{"compound": "4H-SiC", "system": "N_C–S_C center, minimum-energy configuration at every charge state", "method": "DFT-HSE06", "remark": "the pair may not be bound; not checked against measurements", "ΔE^f (q = +2, E_F = E_v, hydrostatic, ΔV/V_0 = -1.5%) [meV]": 169, "ΔE^f (q = +2, E_F = E_v, hydrostatic, ΔV/V_0 = +1.5%) [meV]": -164, "formation energy at -2% (001) biaxial strain relative to the unstrained crystal, charge state +2, Fermi level at the valence band maximum [meV]": 564, "formation energy at +2% (001) biaxial strain relative to the unstrained crystal, charge state +2, Fermi level at the valence band maximum [meV]": -237, "strain-induced shift in formation energy for the lowest-energy defect orientation, uniaxial stress along [100], -1% strain, q = +2, E_F = E_VBM [meV]": 206, "strain-induced shift in formation energy for the lowest-energy defect orientation, uniaxial stress along [100], +1% strain, q = +2, E_F = E_VBM [meV]": -24}
{"compound": "α-GaN", "system": "As_N–Ca_Ga center, minimum-energy configuration at every charge state", "method": "DFT-HSE06", "remark": "not checked against measurements", "ΔE^f (q = +1, E_F = E_v, hydrostatic, ΔV/V_0 = -1.5%) [meV]": 486, "ΔE^f (q = +1, E_F = E_v, hydrostatic, ΔV/V_0 = +1.5%) [meV]": -487, "formation energy at -2% (001) biaxial strain relative to the unstrained crystal, charge state +1, Fermi level at the valence band maximum [meV]": 888, "strain-induced shift in formation energy for the lowest-energy defect orientation, uniaxial stress along [100], -1% strain, q = +1, E_F = E_VBM [meV]": 64, "strain-induced shift in formation energy for the lowest-energy defect orientation, uniaxial stress along [100], +1% strain, q = +1, E_F = E_VBM [meV]": -226}